Simulation summary

| Crystal | Symmetry | Theory | Result |
|---|---|---|---|
| Pt8Te | I4/mmm | r²SCAN | width of the hyperbolic energy window 0.00 eV; C* (CIE L*C*h) 3; L* 87; a* (CIE 1976 L*a*b*) 1; b* color value (+ yellow, − blue) 3; ratio of the second-largest to the largest principal plasma energy 0.88 |
| TaW2Si4N9 | P3m1, No. 156 | r²SCAN | width of the hyperbolic energy window 0.00 eV; C* (CIE L*C*h) 4; L* 59; a* (CIE 1976 L*a*b*) -3; b* color value (+ yellow, − blue) -1; solar absorption efficiency of a flat surface 75 % |
| MgCuSn | Pnma | r²SCAN | width of the hyperbolic energy window 0.00 eV; C* (CIE L*C*h) 14; L* 69; a* (CIE 1976 L*a*b*) -3; b* color value (+ yellow, − blue) -14; smallest principal plasma frequency ħω_p 5.04 eV |
| Tl2InTaS2 | R3m, No. 160 | r²SCAN+rVV10 | width of the hyperbolic energy window 0.00 eV; C* (CIE L*C*h) 11; L* 82; a* (CIE 1976 L*a*b*) 1; b* color value (+ yellow, − blue) 11; smallest principal plasma frequency ħω_p 1.59 eV |
| CaAl3 | P63/mmc, No. 194 | r²SCAN | width of the hyperbolic energy window 0.00 eV; C* (CIE L*C*h) 1; L* 85; a* (CIE 1976 L*a*b*) -1; b* color value (+ yellow, − blue) 0.0; smallest principal plasma frequency ħω_p 4.08 eV |
| Co3GeSi5 | Cmce | r²SCAN | width of the hyperbolic energy window 0.00 eV; C* (CIE L*C*h) 10; L* 62; a* (CIE 1976 L*a*b*) 5; b* color value (+ yellow, − blue) -8; smallest principal plasma frequency ħω_p 2.73 eV |
| Sc2SbBr2 | P-3m1, No. 164 | r²SCAN | width of the hyperbolic energy window 0.63 eV; C* (CIE L*C*h) 9; L* 49; a* (CIE 1976 L*a*b*) 7; b* color value (+ yellow, − blue) -6; smallest principal plasma frequency ħω_p 0.44 eV |
| Li5SiSb4 | C2/m, No. 12 | r²SCAN | width of the hyperbolic energy window 1.51 eV; C* (CIE L*C*h) 3; L* 82; a* (CIE 1976 L*a*b*) -2; b* color value (+ yellow, − blue) 2; smallest principal plasma frequency ħω_p 2.86 eV |
| Pd3CuZn5 | C2/m | r²SCAN | width of the hyperbolic energy window 0.00 eV; C* (CIE L*C*h) 22; L* 83; a* (CIE 1976 L*a*b*) 3; b* color value (+ yellow, − blue) 21; smallest principal plasma frequency ħω_p 5.80 eV |
| Na3Zr4Se7 | R3 | r²SCAN | width of the hyperbolic energy window 0.00 eV; C* (CIE L*C*h) 19; L* 46; a* (CIE 1976 L*a*b*) 18; b* color value (+ yellow, − blue) -7; smallest principal plasma frequency ħω_p 2.46 eV |
| ordered Na1.5Li1.5Ge | P63/mcm, No. 193 | r²SCAN | width of the hyperbolic energy window 0.30 eV; C* (CIE L*C*h) 6; L* 85; a* (CIE 1976 L*a*b*) 3; b* color value (+ yellow, − blue) 5; smallest principal plasma frequency ħω_p 1.64 eV |
| Ba3LaIr | P4/mmm, No. 123 | r²SCAN | width of the hyperbolic energy window 0.00 eV; C* (CIE L*C*h) 6; L* 74; a* (CIE 1976 L*a*b*) 6; b* color value (+ yellow, − blue) -2; smallest principal plasma frequency ħω_p 1.79 eV |
| Sc2GeTe | R-3m, No. 166 | r²SCAN | width of the hyperbolic energy window 0.00 eV; C* (CIE L*C*h) 4; L* 70; a* (CIE 1976 L*a*b*) 4; b* color value (+ yellow, − blue) 0.0; smallest principal plasma frequency ħω_p 2.08 eV |
| Y5Pt2In4 | Pbam, No. 55 | r²SCAN | width of the hyperbolic energy window 0.00 eV; C* (CIE L*C*h) 1; L* 77; a* (CIE 1976 L*a*b*) 1; b* color value (+ yellow, − blue) 0.0; smallest principal plasma frequency ħω_p 1.80 eV |
| W2Ga4Ge | P4/mbm, No. 127 | r²SCAN+rVV10 | width of the hyperbolic energy window 0.00 eV; C* (CIE L*C*h) 8; L* 79; a* (CIE 1976 L*a*b*) 3; b* color value (+ yellow, − blue) 7; smallest principal plasma frequency ħω_p 3.73 eV |
| Hf27N26 | Fm-3m | r²SCAN | width of the hyperbolic energy window 0.00 eV; C* (CIE L*C*h) 9; L* 92; a* (CIE 1976 L*a*b*) -2; b* color value (+ yellow, − blue) 9; smallest principal plasma frequency ħω_p 4.20 eV |
| alpha-ThSi2-type LaSi2 | I41/amd | r²SCAN | width of the hyperbolic energy window 0.00 eV; C* (CIE L*C*h) 6; L* 77; a* (CIE 1976 L*a*b*) 1; b* color value (+ yellow, − blue) 6; smallest principal plasma frequency ħω_p 4.76 eV |
| AuCdIn | R-3m, No. 166 | r²SCAN | width of the hyperbolic energy window 0.00 eV; C* (CIE L*C*h) 10; L* 85; a* (CIE 1976 L*a*b*) 7; b* color value (+ yellow, − blue) -7; smallest principal plasma frequency ħω_p 7.41 eV |
| LaPtAl3 | I4mm, No. 107 | r²SCAN | width of the hyperbolic energy window 0.00 eV; C* (CIE L*C*h) 5; L* 79; a* (CIE 1976 L*a*b*) 4; b* color value (+ yellow, − blue) 4; smallest principal plasma frequency ħω_p 4.12 eV |
| Fe6SiB2 | Immm, No. 71 | r²SCAN | width of the hyperbolic energy window 0.00 eV; C* (CIE L*C*h) 2; L* 79; a* (CIE 1976 L*a*b*) 1; b* color value (+ yellow, − blue) 2; smallest principal plasma frequency ħω_p 3.13 eV |
| AlReO4 | Cmmm, No. 65 | r²SCAN | width of the hyperbolic energy window 0.51 eV; C* (CIE L*C*h) 14; L* 48; a* (CIE 1976 L*a*b*) 6; b* color value (+ yellow, − blue) -13; smallest principal plasma frequency ħω_p 0.92 eV |
| AlZr6N4 | Cmcm, No. 63 | r²SCAN | width of the hyperbolic energy window 0.00 eV; C* (CIE L*C*h) 4; L* 76; a* (CIE 1976 L*a*b*) 4; b* color value (+ yellow, − blue) 1; smallest principal plasma frequency ħω_p 2.31 eV |
| Ba10Au5Al | Fmm2, No. 42 | r²SCAN | width of the hyperbolic energy window 0.00 eV; C* (CIE L*C*h) 14; L* 80; a* (CIE 1976 L*a*b*) 1; b* color value (+ yellow, − blue) 14; smallest principal plasma frequency ħω_p 1.42 eV |
| K6InP2 | I4/mcm | r²SCAN+rVV10 | width of the hyperbolic energy window 0.00 eV; C* (CIE L*C*h) 18; L* 44; a* (CIE 1976 L*a*b*) 14; b* color value (+ yellow, − blue) 12; smallest principal plasma frequency ħω_p 1.61 eV |
| BSb3N | P-3, No. 147 | r²SCAN | width of the hyperbolic energy window 0.00 eV; C* (CIE L*C*h) 6; L* 83; a* (CIE 1976 L*a*b*) 0.00; b* color value (+ yellow, − blue) -6; smallest principal plasma frequency ħω_p 0.00 eV |
| Ru2HfGa | Fm-3m, No. 225 | r²SCAN | width of the hyperbolic energy window 0.00 eV; C* (CIE L*C*h) 17; L* 76; a* (CIE 1976 L*a*b*) -10; b* color value (+ yellow, − blue) 14; smallest principal plasma frequency ħω_p 4.60 eV |
| Pr2ZnSb4 | P-4m2, No. 115 | r²SCAN | width of the hyperbolic energy window 0.55 eV; C* (CIE L*C*h) 1; L* 73; a* (CIE 1976 L*a*b*) 1; b* color value (+ yellow, − blue) 0.0; smallest principal plasma frequency ħω_p 1.67 eV |
| Ca5Ir3O12 | P-62m, No. 189 | r²SCAN | width of the hyperbolic energy window 0.22 eV; C* (CIE L*C*h) 9; L* 56; a* (CIE 1976 L*a*b*) -9; b* color value (+ yellow, − blue) 1; solar absorption efficiency of a flat surface 81 % |
| NaBeB4 | Cmcm, No. 63 | r²SCAN | width of the hyperbolic energy window 1.27 eV; C* (CIE L*C*h) 18; L* 76; a* (CIE 1976 L*a*b*) 0.00; b* color value (+ yellow, − blue) 18; smallest principal plasma frequency ħω_p 1.88 eV |
| LiGe | I41/amd, No. 141 | r²SCAN | width of the hyperbolic energy window 0.00 eV; C* (CIE L*C*h) 0.0; L* 81; a* (CIE 1976 L*a*b*) 0.00; b* color value (+ yellow, − blue) 0.0; smallest principal plasma frequency ħω_p 5.46 eV |
| ordered HgTe0.8Se0.2 | R3m, No. 160 | r²SCAN+rVV10 | width of the hyperbolic energy window 0.00 eV; C* (CIE L*C*h) 7; L* 68; a* (CIE 1976 L*a*b*) 1; b* color value (+ yellow, − blue) 7; solar absorption efficiency of a flat surface 65 % |
| Ta3S2 | Aem2, No. 39 | r²SCAN+rVV10 | width of the hyperbolic energy window 0.00 eV; C* (CIE L*C*h) 3; L* 76; a* (CIE 1976 L*a*b*) 1; b* color value (+ yellow, − blue) 3; solar absorption efficiency of a flat surface 51 % |